According to GGA-PBEsol, rhombohedral CdCr2TiO6 in R3 has a lowest optical phonon frequency at Γ (imaginary shown as negative) of 108.0 cm-1. At the GGA-PBEsol level, CsLiZnS2 in I-4m2 shows a density of 4.020 g/cm³, an average nearest-neighbor distance of 2.624 Å, a lattice parameter a of 4.002 Å, a lattice parameter c of 13.90 Å and an average Cs-site bond length (20 nearest neighbors) of 3.830 Å. According to r²SCAN, In5GaAs2Sb4 in Pm (+1% uniaxial strain along [010]) has a lattice parameter a of 7.104 Å, a lattice parameter b of 4.124 Å, a lattice parameter c of 10.60 Å, a density of 6.851 g/cm³, an average nearest-neighbor distance of 2.884 Å and a shortest bond length from Sb to its first coordination sphere of 2.971 Å. According to PET-OMAD-S (machine-learned potential), tetragonal HfTiGe in P4/nmm has an average volume per atom of 17.3 Å^3/atom. At the optB88-vdW level, AgCo4Ni3 in P3m1 (-0.75% biaxial strain in the (0001) plane) shows a density of states within about 0.2 eV of the Fermi energy of 1.036 states/eV per atom, a spin polarisation in the vicinity of the Fermi level of -67.25 % and a maximum local spin moment of 1.641 Bohr magnetons. According to GGA-PBEsol, triclinic Ge3SbO4F3 in P1 (on the lattice of Ge3PO4F3) has an average nearest-neighbor distance of 1.890 Å and an average Sb-site bond length (4 nearest neighbors) of 1.906 Å. At the r²SCAN level, trigonal Ir2CoPdSi2 in P3m1 shows an average volume per atom of 13.2 Å^3/atom. At the DSH level, alpha-tetrafluoromethane in C2/c shows a computed E_g^dir of 17.62 eV. At the TM level, W3Ru3AgAl in Pmm2 shows a density of states within about 0.2 eV of the Fermi energy of 0.929 states/eV per atom. According to r²SCAN, rhombohedral BC2V6 in R-3 (+0.5% biaxial strain in the (0001) plane) has a strain perpendicular to the (0001) plane of -0.206 %. At the r2SCAN+rVV10 level, trigonal Ta2VS2Se4 in P3m1 (remark: doubtful: the cells may be in different spin or electronic states, so their differences needn't come from the stated change) shows a lattice parameter a of 3.381 Å, a lattice parameter c of 19.53 Å, a density of 6.811 g/cm³ and an average nearest-neighbor distance of 2.527 Å. According to r²SCAN, hexagonal Hf4AuCdC2 in P-6m2 has a density of states within about 0.2 eV of the Fermi energy of 0.483 states/eV per atom.